Computed values

With RPBE//r2SCAN+rVV10, we obtain for the ligand transfer F* + SnCl2 → Cl* + SnFCl, which hands Cl to a top Hf atom (originally bonded to 5 F and 3 O) on fluorinated (-111) facet of m-HfO2 carrying 18.3 F per square nanometre (1.31 nm² surface cell) (remark: not checked against measurements; the product has a lower form; the starting site has a lower form; the surface is metastable, as it has a lower form) an E_rxn, isolated reactants to isolated products of 2.40 eV.
With optB88-vdW//rev-vdW-DF2, we obtain for the reaction Hf(NH3)Br* → Hf(NH2)Br* + H* on Hf/N-terminated HfN(100) (remark: this method puts whole depositions too far uphill) an energy of reaction with all species adsorbed separately of -1.93 eV.
With HSE06-D3(BJ)//r2SCAN+rVV10, we obtain for the reaction PH2C(CH3)3(g) → PH2* + C(CH3)3* (dissociative adsorption; PH2 goes to the Si rest atom and C(CH3)3 to the Si adatom) at an adatom and the nearest rest atom (bare Si and bare Si) on clean Si(111)-(2×2) with adatoms (1.54 nm² surface cell) (remark: not checked against measurements) an E_rxn (product vs. separated reactants) of -2.74 eV.
Calculations on the etch step (*Ge)GeH3 + *Ge-H → *Ge + *Ge + GeH4(g) (GeH4 leaving, with a neighbour's H; once the site has reacted with 2 H2) on H-terminated Ge(100)-(2×1) (one H per dimer atom) (1.28 nm² surface cell) with r2SCAN+rVV10 (remark: this method missed its lab check on desorption; may include the relief of strain in an etched pit) yield a ΔE_rxn (to separated products) of 1.38 eV and an energy required to desorb the volatile reaction product of 0.27 eV.
Calculations on the reaction Co(CH3N(CH3)CH2CHN(CH3)CH3)Cl* → CoCl* + CH3N(CH3)CH2CHN(CH3)CH3* on Co(0001) with r2SCAN+rVV10//rev-vdW-DF2 (remark: this method puts whole depositions too far uphill) yield an energy of reaction with all species adsorbed separately of 0.12 eV.
With RPBE//rev-vdW-DF2, we obtain for the step from cyclo[C(CH2O)CHCHCHCH]* and O* (initial state) to cyclo[C(CHO)CHCHCHCH]* and OH* (final state) on the Pt(111) facet (remark: not checked against measurements) an energy of reaction with all species adsorbed separately of -0.44 eV.
Calculations on the reaction Ga-O + HF → Ga-F + H-O of one molecule with one Ga-O bond in amorphous Ga2O3 network (for one representative 1.9 Å Ga–O bond, attacked Ga coordinated by 4 O, leaving O by 3 Ga, at 101° and 137° to the breaking bond) with PBE0-D3(BJ) on r2SCAN+rVV10 geometries (remark: the same calculation in r2SCAN+rVV10 missed its lab check on reaction energies; a learned potential made the glass; other bonds change too; the search is unsure in glasses with a metal; the molecule falls apart with no barrier; includes a lasting rearrangement of the glass) yield a reaction energy relative to the gas-phase molecule and the pristine glass (negative = exothermic) of -0.04 eV.
Calculations on the reaction Zr-O + HBr → Zr-Br + H-O of one molecule with one Zr-O bond in amorphous Zr2Al2O7 (at one 2.03 Å bond picked for a low transition state, with the attacked Zr bonded to 7 O, and the leaving O to 1 Al and 2 Zr at angles of 104° and 129° to the bond) with PBE0-D3(BJ) on r2SCAN+rVV10 geometries (remark: the same calculation in r2SCAN+rVV10 missed its lab check on reaction energies; a learned potential made the glass; other bonds change too; the search is unsure in glasses with a metal; the molecule falls apart with no barrier; the attacked bond doesn't fully break) yield a reaction energy relative to the gas-phase molecule and the pristine glass (negative = exothermic) of 0.03 eV.